Calculated properties

hexagonal Ga1 Mg1 Zn1(11-20) slab (P-6m2), 10.8 Å thick layer; r2SCAN; mean distance to the nearest neighbour 2.661 Å; distance between the film's outermost nuclei 9.084 Å; shortest distance between two atoms 2.495 Å
orthorhombic Ca1 Ir1 Nb2 Pt1 (Fmm2); PBEsol (remark: doubtful: the cell and its end members may not have kept one structure); energy of mixing from CaNb2Ir2 and CaNb2Pt2 in the I4/mmm structure 3.225 meV/atom
tetragonal Be1 Hg4 Se5 (I-4); PBEsol; bulk modulus 56 GPa
hexagonal Ca1 Ni1 Si2(11-20) slab (P6_3/mmc), 5.8 Å thick layer; r2SCAN (remark: doubtful); density of states within about 0.2 eV of the Fermi level 0.577 states/eV per atom
rhombohedral Fe1 La2 O6 Sn1(11-20) slab (R-3), 11.6 Å thick layer; HSEsol (remark: not the ground state); calculated band gap 2.8 eV
monoclinic Ir3 Ni5 Si8 (Cm), v_Si^{0} center (site 5 of 6), 32 atoms/cell; TM; density of states within about 0.4 eV of the Fermi level 0.294 states/eV per atom
monoclinic Mn1 Na1 O6 Si2(001) slab (C2/c), 10.4 Å thick layer; MACE-MPA-0 (machine-learned potential); surface energy 1.0 J/m²
tetragonal B4 Hf1 Ti1(100) slab (I-4m2), 8.0 Å thick layer; LDA; work function 4.8 eV
chalcopyrite copper indium sulfide (I-42d), B_In center, substituted fraction x = 1/8; LDA; calculated gap between filled and empty levels 0.172 eV
tetragonal Al2 Ba1 Ge2(100) slab (I4/mmm), 6.4 Å thick layer; r2SCAN; surface energy 0.9 J/m²
TlSe-type KInS2(100) slab, 15.4 Å thick layer; HSE06; calculated band gap 3.4 eV
cubic Al1 Ti7 (Fm-3m), Si_Al center, substituted fraction x = 1/4; PBEsol; density of states within about 0.4 eV of the Fermi level 1.434 states/eV per atom
tetragonal Nb1 Pd3 Zn2 (P4/mmm); PET-OMAD-S (machine-learned potential); shear modulus (Hill average) 66.56 GPa; Young's modulus (Hill average) 176.2 GPa; elastic constant C11 249.6 GPa; elastic constant C12 106.3 GPa; elastic constant C13 146.0 GPa; elastic constant C33 205.8 GPa
monoclinic Ag4 Ba3 Sn2 (C2/m); r2SCAN; density of states within about 0.2 eV of the Fermi level 0.530 states/eV per atom
zinc-blende CdSe (F-43m), Mg substituting for Cd, 1 in 16; HSE06; calculated widest gap near the Fermi level 1.593 eV; calculated gap between filled and empty levels 1.593 eV [lab value: undoped CdSe (zincblende, F-43m): band gap 1.7 eV (300 K)]
Ta4NbMo5 (P4/mmm), (101) surface, 9.4 Å film; PBEsol; density of states within about 0.2 eV of the Fermi level 0.884 states/eV per atom